Simulation summary

formula	space group	theory	remark	formation energy [eV atom⁻¹]	measured
SiTa	I4̄m2	DFT (LDA)	-	0.11	-
rutile HfO₂	P4₂/mnm	DFT-PBE	-	-3.52	HfO2 (monoclinic, P21/c): formation enthalpy -1144.7 kJ/mol (298 K)
MgZn₂Te₃	Imm2	MACE-MPA-0 (machine-learned potential)	-	-0.62	-
MnVSi₂	P2₁	MACE-MPA-0 (machine-learned potential)	-	-0.44	-
Hg₆S₃SeTe₂	P3m1	r2SCAN+D3(BJ)	doubtful: it includes the strain energy of another functional's geometry	-0.16	-
HgCdSe2	P63mc	DFT-PBEsol	-	-0.37	-
Tl₂SiBrI₅	I4mm	MACE-MPA-0 (machine-learned potential)	-	-0.60	-
NaCsSe	P4/nmm	WC	-	-0.93	-
La11Co4Tl4In5	Cmmm	DFT-PBE	-	-0.38	-
PtAs	P6₃/mmc	DFT-PBEsol	-	-0.26	-
TaCoAl₄	R3̄m	PET-OMat-S (machine-learned potential)	-	0.03	-
BaSr₂V₂O₈	R3̄m	PBE+U	-	-3.03	-
Rb₂Se₅	P2₁2₁2₁	PBEsol+D3(BJ)	doubtful: it includes the strain energy of another functional's geometry	-0.52	-
ordered AlAs₀.₅Sb₀.₅	P4̄m2	DFT-PBEsol	-	-0.25	-
TiSSe	R3m	PBE+D3(BJ)	-	-1.14	-
Sr₄P₃	I4̄3d	DFT-PBEsol	doubtful: it includes the strain energy of another functional's geometry	-1.03	-